Simulation summary

compound & space group & case & method & remark & result \\
\hline
tungsten mononitride & Pm-3m, cubic & Ge dissolved, chemical-potential range limited by precipitation of the pure elements or by vacancies forming spontaneously, without other compounds as competing phases & PBEsol on r2SCAN geometries & not checked against measurements & equilibrium interstitial diffusion activation energy Q in the W-rich limit, measured from its lowest-energy site 4.89 eV; equilibrium interstitial diffusion activation energy Q in the N-rich limit, measured from its lowest-energy site 4.89 eV \\
substitutional N on the O site in amorphous Ga-Zn-O (Ga:Zn = 1:2) & - & O site, d(Ga–O) = 1.86, 1.88 Å and d(Zn–O) = 1.96 Å in the defect-free cell & HSE06 (relaxed in HSE06) & a learned potential made the glass; not checked against measurements, and a related check on crystals missed; one site in one model & O-vacancy filling reaction energy vs. ½N2 (q_empty = 0, q_filled = -1, EF at CBM, favorable below zero) -0.89 eV; O-vacancy filling reaction energy vs. ½N2 (q_empty = +2, q_filled = -1, EF at CBM, favorable below zero) -1.98 eV \\